[r²SCAN] Fe₂B₂O₅ (P1̄, #2), Fe_B⁰ defect (site 1 of 2), 36-atom cell, μi = μi(pure element) (remark: doubtful: it includes the strain energy of another functional's geometry): formation enthalpy = 4.07 eV
[r²SCAN] HfAuZn4 (P6/mmm), neutral Au vacancy, 36-atom cell, from the pure elements: formation enthalpy = 1.77 eV
[PET-OMat-S (machine-learned potential)] MgCd3S2Se2 (R3m), neutral Cd vacancy (next to 4 Se), 32-atom cell, from the pure elements: formation enthalpy = 3.10 eV
[WC] Ga₂Mg₃GeO₈ (Cm, #8), Mg_Ga⁰ defect (site 2 of 2), 28-atom cell, μi = μi(pure element) (remark: doubtful: it includes the strain energy of another functional's geometry): formation enthalpy = 0.41 eV
[N12] CrSi₂ (Fddd, #70), Cr_Si⁰ defect, Si-rich environment, 36 atoms per supercell: formation enthalpy = 3.47 eV
[r²SCAN] Th₂NAsO (P3m1, #156), V_N⁰ defect, 30-atom cell, μi = μi(pure element): formation enthalpy = 4.03 eV
[SevenNet-l3i5 (machine-learned potential)] AuPd₃P₈ (R3̄, #148), V_Pd⁰ defect, 24-atom cell, μi = μi(pure element): formation enthalpy = 3.10 eV
[r2SCAN+rVV10] Co3NiO8 (R-3m), neutral Ni-on-Co antisite, 24-atom cell, from the pure elements (remark: doubtful: the cells may differ in a second way, such as a distortion that only some of them made, so their differences needn't come from the stated change): formation enthalpy = 0.14 eV
[LDA] Zn₆Ni (Cmcm, #63), V_Zn⁰ defect (next to 2 Ni and 9 Zn), Ni-rich environment, 28 atoms per supercell (remark: doubtful: it includes the strain energy of another functional's geometry): formation enthalpy = 1.09 eV
[SCAN+rVV10] VMoMnFeAl (R3m), neutral V-on-Al antisite, 35-atom cell, from the pure elements (remark: doubtful: it includes the strain energy of another functional's geometry): formation enthalpy = 1.07 eV
[PET-OMat-S (machine-learned potential)] CoRu₃Y₂Si₄ (P4̄m2, #115), Yᵢ⁰ defect, 30-atom cell, μi = μi(pure element): formation enthalpy = 5.52 eV
[PBEsol] LiPtIn2 (Fm-3m), neutral Pt vacancy, 32-atom cell, from the pure elements (remark: doubtful): formation enthalpy = 2.21 eV
[WC] GaHf₂C (R3m, #160), V_Hf⁰ defect (site 2 of 2), 28-atom cell, μi = μi(pure element) (remark: doubtful: it includes the strain energy of another functional's geometry): formation enthalpy = 5.36 eV
[PET-MAD-S 1.6 (machine-learned potential)] AgCu8Sn3 (C2), neutral Cu vacancy (site 3 of 5), 48-atom cell, from the pure elements: formation enthalpy = 0.06 eV
[MS-PBEl] LaYO3 (P-6m2), neutral O vacancy, 30-atom cell, from the pure elements (remark: doubtful: it includes the strain energy of another functional's geometry): formation enthalpy = 6.07 eV
[MACE-MPA-0 (machine-learned potential)] Rb2ZnAsH (P21/m), neutral H vacancy, 30-atom cell, from the pure elements: formation enthalpy = 0.91 eV
[optB88-vdW] ZnPt₇Si₂ (I4/mmm, #139), Siᵢ⁰ defect, 30-atom cell, μi = μi(pure element) (remark: doubtful: it includes the strain energy of another functional's geometry): formation enthalpy = 1.36 eV
[PET-OMat-S (machine-learned potential)] GaAu₅Sc₆ (C2/m, #12), V_Au⁰ defect (8-fold site), 36-atom cell, μi = μi(pure element): formation enthalpy = 2.04 eV
[PET-OMat-S (machine-learned potential)] SnIrRuTi (I4̄m2, #119), Ru_Sn⁰ defect, 32-atom cell, μi = μi(pure element): formation enthalpy = 1.10 eV
[PBEsol] Cd₂SeTe (P3m1, #156), Hᵢ⁰ defect, 36-atom cell, μi = μi(pure element): formation enthalpy = 1.54 eV
[LDA] Ag2TeS (Pc), neutral Ag vacancy (next to 3 Ag, 1 S and 2 Te), 32-atom cell, from the pure elements: formation enthalpy = 0.25 eV
[PBEsol] Ga₂Cu₃Sc (P6₃/mmc, #194), Gaᵢ⁰ defect, 36-atom cell, μi = μi(pure element): formation enthalpy = 1.21 eV
[PET-OMat-S+D3(BJ) (machine-learned potential)] Rb₂AsP₂ (Fmmm, #69), V_As⁰ defect, 30-atom cell, μi = μi(pure element): formation enthalpy = 1.41 eV
[PBEsol] HfNb2VN4 (P3m1), neutral Hf-on-Nb antisite (site 1 of 2), 32-atom cell, from the pure elements: formation enthalpy = -0.79 eV